First-principles data

zinc-blende Si0.5Ge0.5 in F-43m, Sn_Ge-H_i pair, an ordered alloy, charge 0, spin 1/2, about C3v symmetry, nucleus: Si with 1 H at 1.56 Å, 3 Ge at 2.39 Å and 1 Sn at 2.85 Å, 2.85 Å from the atom with the most spin / DD-PBE0 on HSE06 geometries (remark: this charge is never the stable one; sensitive to the k-mesh) / integrated spin magnetization in the atom's Voronoi volume 0.053 electrons
clean Ni(111), surface Ni atom (bonded to 9 Ni, and to C and Mo of the adsorbate; 0.1 Å above the adsorbate-free surface's top heavy atom; one of 2 alike) beside reacted Mo(CO)6 (split into C5MoO5 (on Ni) and CO (on Ni)), surface concentration Γ = 1.20 nm⁻² / r²SCAN ΔSCF on r²SCAN+rVV10 geometries (remark: its lab check passed, but had no case like this; other products may be lower; about the mean of a spin-split line) / nickel 2p3/2 core-electron binding energy shift (ΔCEBE) from the same level in the substrate -0.21 eV / initial-state contribution to the Ni 2p3/2 core-level shift relative to the substrate peak -0.24 eV / final-state (screening) contribution to the Ni 2p3/2 binding energy shift from the substrate line 0.03 eV
reaction Ti(CH3CH(CH3)O)2* → Ti(CH3CH(CH3)O)(CH3C(CH3)O)* + H* on Si/Ti-terminated C54-TiSi2(131) (axes a < b < c) / r²SCAN+rVV10//rev-vdW-DF2 (remark: the same calculation in rev-vdW-DF2 missed its lab check; the barrier may be too low, as DFT didn't follow the whole path) / activation barrier relative to the adsorbed reactant 0.96 eV
low-cristobalite SiO2 (101) facet terminated by single silanols at 4.9/nm², N atom (in C2H7GaN; bonded to 2 H and Ga; accepting an H bond from O) of the adsorbed product of the step O-GaEt2* + NH3 → O-GaEt(NH2)* + C2H6 (earlier: GaEt3 binds at O-H and loses Et as C2H6), surface concentration Γ = 0.61 nm⁻² / r²SCAN ΔSCF on r²SCAN+rVV10 geometries (remark: not checked against measurements; the product may have lower forms) / N 1s binding energy shift relative to N bonded to 3 H in gas-phase NH3 -1.15 eV / initial-state N 1s chemical shift referenced to N bonded to 3 H atoms in the free NH3 molecule 0.96 eV / core-hole screening part of the N 1s CLS relative to N coordinated to 3 H in an isolated NH3 molecule -2.11 eV
PdSi in Pnma, MnP-type structure, axes b < a < c, in tension along [001], other stresses relaxed / DFT (r2SCAN) / transverse strain along [100] at 15% tensile strain -1.3 % / transverse strain along [100] at 17.5% tensile strain -1.9 % / transverse strain along [100] at 20% tensile strain -2.5 %
Cu2Al3 in P-3m1, freestanding nanowire (growth direction [0001], diameter 1.09 nm), wire stoichiometry Al19Cu13, 32 atoms in the 1D unit cell / RPBE on rescaled r²SCAN geometries (remark: not checked against measurements) / per-atom excess energy E_exc vs. bulk (0 K, extra atoms vs. Cu metal) 0.344 eV per atom / excess energy normalised by nominal surface area (T = 0 K, extra atoms referred to copper metal) 1.00 J/m2
indium nitride (InN), O_i defect, orientation-averaged, net charge +1 e, 1 unpaired e⁻, free-carrier scattering not included / PBEsol (partly with r²SCAN force constants) + T-matrix and Boltzmann transport (remark: the same calculation in r2SCAN missed its lab check on dopants that give free carriers; the defect's scattering is probably a little low; leaves out scattering by the defect's spin or reorientation; from a small supercell, whose images affect the defect strongly; the host's gap nearly or wholly closes in this functional; rough, as an atom is too loosely held to be harmonic) / κ_lat(300 K) at a defect concentration of 1×10¹⁷ cm⁻³ 112 W m⁻¹ K⁻¹ / κ_lat(300 K) at a defect concentration of 1×10¹⁸ cm⁻³ 110 W m⁻¹ K⁻¹ / κL at room temperature with 1 × 10¹⁹ defects/cm³ 93.1 W m⁻¹ K⁻¹ / lattice contribution to the thermal conductivity at room temperature with 1 × 10²⁰ defects per cm³ 49.1 W m⁻¹ K⁻¹ / lattice thermal conductivity (LTC) with 1 × 10^21 defects/cm^3 at room temperature 17.0 W m⁻¹ K⁻¹
an extra Y atom in silicon-rich hydrogenated amorphous silicon nitride (SiN:H) with 13% H, mean over cells' lowest sites / PBEsol on r²SCAN geometries (remark: not checked against measurements; the glass is a bond-switching model; a charge between them is left out, as it didn't stay on the guest) / trap level Et − Ev (3+/+) 0.02 eV